Simulation summary

r²SCAN gives orthorhombic PdAg$_3$Zn$_4$ in Pmna, no. 53 a reflectance (λ = 450 nm) of 60 %, a reflectance (λ = 550 nm) of 64 %, a reflectance (λ = 633 nm) of 75 % and a reflectance (λ = 650 nm) of 76 %.
r²SCAN gives orthorhombic La$_3$Ni$_4$Si$_4$ in Immm, no. 71 a reflectance (λ = 450 nm) of 42 %, a reflectance (λ = 550 nm) of 43 %, a reflectance (λ = 633 nm) of 45 % and a reflectance (λ = 650 nm) of 46 %.
r²SCAN gives tetragonal Y$_3$Ge$_2$ in P4/mbm, no. 127 a reflectance (λ = 450 nm) of 46 %, a reflectance (λ = 550 nm) of 46 %, a reflectance (λ = 633 nm) of 44 % and a reflectance (λ = 650 nm) of 43 %.
r²SCAN gives tetragonal VW$_3$Cr$_2$ in P4/mmm, no. 123 a reflectance (λ = 450 nm) of 57 %, a reflectance (λ = 550 nm) of 57 %, a reflectance (λ = 633 nm) of 56 % and a reflectance (λ = 650 nm) of 56 %.
r²SCAN predicts that hexagonal Re$_6$IrPd in P$\bar{6}$m2, no. 187 has a reflectance (λ = 450 nm) of 59 %, a reflectance (λ = 550 nm) of 54 %, a reflectance (λ = 633 nm) of 55 % and a reflectance (λ = 650 nm) of 55 %.
r²SCAN gives tetragonal SrAgO$_2$ in P4/mmm, no. 123 a reflectance (λ = 450 nm) of 16 %, a reflectance (λ = 550 nm) of 20 %, a reflectance (λ = 633 nm) of 51 % and a reflectance (λ = 650 nm) of 54 %.
r2SCAN+rVV10 gives IrTe2 in C2 a reflectance (λ = 450 nm) of 50 %, a reflectance (λ = 550 nm) of 47 %, a reflectance (λ = 633 nm) of 47 % and a reflectance (λ = 650 nm) of 47 %.
r²SCAN predicts that Ru5Si3 in Pbam has a reflectance (λ = 450 nm) of 57 %, a reflectance (λ = 550 nm) of 53 %, a reflectance (λ = 633 nm) of 56 % and a reflectance (λ = 650 nm) of 57 %.
r²SCAN gives monoclinic Y$_6$Ge$_2$SbS$_3$ in C2/m, no. 12 a reflectance (λ = 450 nm) of 33 %, a reflectance (λ = 550 nm) of 33 %, a reflectance (λ = 633 nm) of 35 % and a reflectance (λ = 650 nm) of 36 %.
r²SCAN gives orthorhombic YAu$_2$Si in Cmcm, no. 63 a reflectance (λ = 450 nm) of 53 %, a reflectance (λ = 550 nm) of 52 %, a reflectance (λ = 633 nm) of 47 % and a reflectance (λ = 650 nm) of 47 %.
r²SCAN gives orthorhombic SrZn$_7$Al$_5$ in Imm2, no. 44 a reflectance (λ = 450 nm) of 77 %, a reflectance (λ = 550 nm) of 76 %, a reflectance (λ = 633 nm) of 77 % and a reflectance (λ = 650 nm) of 77 %.
r²SCAN predicts that Sc3Rh2Al9 in Immm has a reflectance (λ = 450 nm) of 51 %, a reflectance (λ = 550 nm) of 54 %, a reflectance (λ = 633 nm) of 54 % and a reflectance (λ = 650 nm) of 55 %.
r²SCAN predicts that orthorhombic La$_2$TaNbN$_5$ in Cmc2$_1$, no. 36 has a reflectance (λ = 450 nm) of 32 %, a reflectance (λ = 550 nm) of 28 %, a reflectance (λ = 633 nm) of 23 % and a reflectance (λ = 650 nm) of 22 %.
r²SCAN predicts that orthorhombic Ca$_2$RhSi$_3$ in Fmmm, no. 69 has a reflectance (λ = 450 nm) of 37 %, a reflectance (λ = 550 nm) of 44 %, a reflectance (λ = 633 nm) of 47 % and a reflectance (λ = 650 nm) of 47 %.
r²SCAN gives orthorhombic CoPdRhS$_4$ in Imma, no. 74 a reflectance (λ = 450 nm) of 47 %, a reflectance (λ = 550 nm) of 45 %, a reflectance (λ = 633 nm) of 44 % and a reflectance (λ = 650 nm) of 45 %.
r²SCAN gives tetragonal ScNb$_2$Ga$_4$ in I4/mmm, no. 139 a reflectance (λ = 450 nm) of 49 %, a reflectance (λ = 550 nm) of 46 %, a reflectance (λ = 633 nm) of 44 % and a reflectance (λ = 650 nm) of 46 %.
r²SCAN predicts that DyNiGa4 in Cmcm has a reflectance (λ = 450 nm) of 60 %, a reflectance (λ = 550 nm) of 59 %, a reflectance (λ = 633 nm) of 61 % and a reflectance (λ = 650 nm) of 61 %.
r²SCAN predicts that orthorhombic Sc$_2$Ni$_2$In in Cmmm, no. 65 has a reflectance (λ = 450 nm) of 52 %, a reflectance (λ = 550 nm) of 49 %, a reflectance (λ = 633 nm) of 52 % and a reflectance (λ = 650 nm) of 53 %.
r2SCAN+rVV10 gives HgSnSe in Cmme a reflectance (λ = 450 nm) of 59 %, a reflectance (λ = 550 nm) of 57 %, a reflectance (λ = 633 nm) of 54 % and a reflectance (λ = 650 nm) of 54 %.
r²SCAN predicts that hexagonal BaRh$_3$Zn$_2$ in P6/mmm, no. 191 has a reflectance (λ = 450 nm) of 50 %, a reflectance (λ = 550 nm) of 59 %, a reflectance (λ = 633 nm) of 64 % and a reflectance (λ = 650 nm) of 65 %.
r²SCAN predicts that rhombohedral Sc$_4$MgGa$_3$ in R$\bar{3}$m, no. 166 has a reflectance (λ = 450 nm) of 59 %, a reflectance (λ = 550 nm) of 57 %, a reflectance (λ = 633 nm) of 58 % and a reflectance (λ = 650 nm) of 59 %.
r²SCAN predicts that HfZr5 in Cmmm has a reflectance (λ = 450 nm) of 51 %, a reflectance (λ = 550 nm) of 53 %, a reflectance (λ = 633 nm) of 58 % and a reflectance (λ = 650 nm) of 59 %.
r2SCAN+rVV10 predicts that monoclinic La$_4$AuPTe$_2$ in P2/m, no. 10 has a reflectance (λ = 450 nm) of 26 %, a reflectance (λ = 550 nm) of 22 %, a reflectance (λ = 633 nm) of 23 % and a reflectance (λ = 650 nm) of 23 %.
r²SCAN predicts that trigonal ScCu$_2$As$_2$ in P$\bar{3}$m1, no. 164 has a reflectance (λ = 450 nm) of 40 %, a reflectance (λ = 550 nm) of 33 %, a reflectance (λ = 633 nm) of 38 % and a reflectance (λ = 650 nm) of 38 %.
r²SCAN gives tetragonal Zr$_2$PdZn in I4/mmm, no. 139 a reflectance (λ = 450 nm) of 42 %, a reflectance (λ = 550 nm) of 53 %, a reflectance (λ = 633 nm) of 65 % and a reflectance (λ = 650 nm) of 66 %.
r²SCAN gives orthorhombic Nb$_3$Ni$_3$Rh$_2$ in Pmmm, no. 47 a reflectance (λ = 450 nm) of 63 %, a reflectance (λ = 550 nm) of 64 %, a reflectance (λ = 633 nm) of 64 % and a reflectance (λ = 650 nm) of 64 %.
r²SCAN predicts that BaMgCu in P-62m has a reflectance (λ = 450 nm) of 44 %, a reflectance (λ = 550 nm) of 62 %, a reflectance (λ = 633 nm) of 67 % and a reflectance (λ = 650 nm) of 67 %.
r²SCAN predicts that orthorhombic ZrNi$_5$B$_2$ in Immm, no. 71 has a reflectance (λ = 450 nm) of 60 %, a reflectance (λ = 550 nm) of 64 %, a reflectance (λ = 633 nm) of 63 % and a reflectance (λ = 650 nm) of 64 %.
r2SCAN+rVV10 predicts that tetragonal Ca$_2$InBi$_4$ in I4/mmm, no. 139 has a reflectance (λ = 450 nm) of 64 %, a reflectance (λ = 550 nm) of 67 %, a reflectance (λ = 633 nm) of 71 % and a reflectance (λ = 650 nm) of 73 %.
r²SCAN predicts that YRhAu2 in P4/mmm has a reflectance (λ = 450 nm) of 59 %, a reflectance (λ = 550 nm) of 55 %, a reflectance (λ = 633 nm) of 62 % and a reflectance (λ = 650 nm) of 63 %.
r²SCAN gives tetragonal Ca$_2$Pd$_4$Ga$_3$Ge in P$\bar{4}$m2, no. 115 a reflectance (λ = 450 nm) of 58 %, a reflectance (λ = 550 nm) of 72 %, a reflectance (λ = 633 nm) of 76 % and a reflectance (λ = 650 nm) of 76 %.
r²SCAN gives hexagonal Lu$_5$Si$_3$C in P6$_3$/mcm, no. 193 a reflectance (λ = 450 nm) of 48 %, a reflectance (λ = 550 nm) of 45 %, a reflectance (λ = 633 nm) of 42 % and a reflectance (λ = 650 nm) of 42 %.